Computed values

Al₃O₃N with an amorphous structure, reaction Al-O + HBr → Al-Br + H-O of one molecule with one Al-O bond, one representative scissile bond of 1.84 Å making angles of 95° and 122° at O, first shells: 4 O and 1 N around the attacked Al, 3 Al around the leaving O by r2SCAN+rVV10 (remark: barely checked against measurements; a learned potential made the glass; other bonds change too; probably about 0.2 eV too low, to judge by coupled cluster on molecules; the search is unsure in glasses with a metal; the attacked bond doesn't fully break) -> ΔE‡ (relative to the separated gas molecule and glass) 4.31 eV, activation energy relative to the molecule's lowest-energy state next to the bond 0.44 eV
GeS₂ with an amorphous structure, reaction S-S + CH3OH → S-OCH3 + H-S of one molecule with one S-S bond, at one 2.06 Å bond picked for a low product, with the attacked S bonded to 1 S and 1 Ge, and the leaving S to 1 S and 1 Ge at an angle of 95° to the bond by PBE0-D3(BJ) on r2SCAN+rVV10 geometries (remark: barely checked against measurements; a learned potential made the glass; probably about 0.2 eV too low, to judge by coupled cluster on molecules; the highest of 2 saddles) -> ΔE‡ (relative to the separated gas molecule and glass) 3.14 eV, activation energy relative to the molecule's lowest-energy state next to the bond 3.56 eV
α-cristobalite SiO2(101) with 4.9 single silanols per nm², reaction O-Y(MeCp)2* + O3 → O-Y(MeCp)(MeCpO3)* (oxidant's insertion; following O-H* + Y(MeCp)3 → O-Y(MeCp)2* + MeCpH; the grafted Y is bonded to one O and one OH of the surface), 1.63 nm² cell by HSE06-D3(BJ)//r2SCAN+rVV10 (remark: not checked against measurements; one determinant describes ozone poorly) -> TS energy vs. separated reactants -0.22 eV, activation energy of the reverse reaction 1.03 eV